DFT results

## Al₂NP in R3m
GGA-PBE results
volume: 15 Å³ per atom

## CdMgSSe in Pmm2, -3% isotropic strain within the (001) plane
GGA-PBEsol results
lattice constant a: 4.038 Å
lattice constant b: 4.045 Å
lattice constant c: 6.076 Å
density: 4.144 g/cm³
mean distance to the nearest neighbour: 2.490 Å
shortest distance from Se to its first shell of neighbours: 2.544 Å